Calculations on aurivilliusite (Hg2OI) (uniaxial strain ε = +0.8% along [100]) with PBE+D3(BJ) yield a largest O–ligand distance in the first coordination shell of 2.178 Å and a mean ε_trans of -0.465 %.
With PBE, we obtain for TiRuO4 in P21/c (+2% (010) biaxial strain) a largest O–ligand distance in the first coordination shell of 2.101 Å and a (010) out-of-plane strain of -1.809 %.
Calculations on La2Ti2O7 in Cmc21 (uniaxial strain ε = -3.6% along [010]) with PBEsol yield a largest O–ligand distance in the first coordination shell of 1.992 Å and a mean ε_trans of 0.716 %.
With PBE, we obtain for WMoO6 in Pmma (-1% biaxial strain in the (100) plane) a largest O–ligand distance in the first coordination shell of 1.913 Å and a (100) out-of-plane strain of 0.125 %.
With PBEsol, we obtain for K3TaNb2O9 in Cm (+1% (100) biaxial strain) a largest O–ligand distance in the first coordination shell of 2.122 Å and a (100) out-of-plane strain of -0.773 %.
With PBEsol, we obtain for ZnSiO3 in Ibam (-1.5% (001) biaxial strain) a largest O–ligand distance in the first coordination shell of 1.643 Å and a (001) out-of-plane strain of -0.348 %.
Calculations on ordered Ge0.25Si0.75O2 in P321 with PBEsol (remark: doubtful) yield a largest O–ligand distance in the first coordination shell of 1.756 Å.
Calculations on Bi2O3 in Fdd2 (+1% (010) biaxial strain) with PBEsol yield a largest O–ligand distance in the first coordination shell of 2.267 Å and a (010) out-of-plane strain of -0.774 %.
Calculations on GeSi2O6 in C222 (+3.6% (100) biaxial strain) with r²SCAN yield a largest O–ligand distance in the first coordination shell of 1.741 Å and a (100) out-of-plane strain of -3.506 %.
Calculations on TaNb2WO8 in P-1 (-3% uniaxial strain along [010]) with r²SCAN yield a largest O–ligand distance in the first coordination shell of 2.094 Å and a mean ε_trans of 0.758 %.
With PBE, we obtain for InGa2AlO6 in Cm (P = 3 GPa) a largest O–ligand distance in the first coordination shell of 2.166 Å and a ΔV/V of -2.309 %.
With PBE, we obtain for ordered Ge0.5Si0.5O2 in Cmmm (uniaxial strain ε = -1.2% along [100]) a largest O–ligand distance in the first coordination shell of 1.949 Å and a mean ε_trans of 0.147 %.